DFT results

YSc2InN4 [#10] by RPBE -> hole effective mass mh* harmonically averaged over directions 0.421 m_e
WTiO4 [#65], ε_[001] = -1%, uniaxial by GGA-PBE -> density of states N(E) averaged over approximately EF ± 0.2 eV 0.622 states/eV per atom, strain energy 0.954 meV per atom, uniaxial stress (+ tensile, − compressive) -2.835 GPa
AgSb2Au [#65], pressurized to 3 GPa by LDA -> longest Au–neighbour distance in the first coordination sphere 3.161 Å, ΔV/V -3.308 %
FeTaO2S2 [P2/m] by GGA-PBEsol -> net magnetic moment μ 0.00 μB/atom
HfZr2NbO8 [Pmm2] by PET-OMat-S (machine-learned potential) -> average volume per atom 11.3 Å^3/atom
rock salt HgS [#225] by r²SCAN -> density of states N(E) averaged over approximately EF ± 0.2 eV 0.403 states/eV per atom, Fermi velocity averaged over the Fermi surface 5.171 10⁵ m/s
GeSi3O8 [#47], ε_[001] = -0.5%, uniaxial by CHGNet 0.3.0+D3(BJ) (machine-learned potential) -> average volume per atom 8.3 Å^3/atom
Cu4SiCO6 [#5] by r²SCAN -> theoretical minimum direct energy gap 1.708 eV